Simulation summary

With HSE06, we obtain for YGa₃S₆ (R3̄, No. 148) a calculated Eg (direct) of 2.63 eV and a bandgap calculated with spin–orbit coupling (SOC) of 2.23 eV. With r2SCAN, we obtain for the (100) surface of NdMg₅Ni (Cmcm, No. 63) (no spin) an E_vac − EF of 3.4 eV. With r2SCAN+rVV10, we obtain for LiPtIn₄ (I4/mcm, No. 140) a theoretical density of 8.81 g/cm^3, an E_hull (compound itself excluded from the hull) of 16 meV atom⁻¹, an atomization energy per atom of 3.46 eV per atom and a density of states at the Fermi level of 0.34 per eV per atom. With r2SCAN, we obtain for Cd₅OS₄ (I4̄, No. 82) an enthalpy of formation of -0.9 eV per atom. Calculations on La₅Ni₂Cu₅ (Cmcm, No. 63) with r2SCAN (remark: the magnetic order is undecided) yield a net spin moment of 0.0 μB/atom. Calculations on MgMn2Ni9 (P4/mmm) with r2SCAN yield a volume of 11 Å^3/atom. With r2SCAN+rVV10, we obtain for MoSI (F-43m) a net spin moment of 0.0 μB/atom. With r2SCAN, we obtain for L12 LuPt3 (Pm-3m) a bulk modulus B0 of 202 GPa.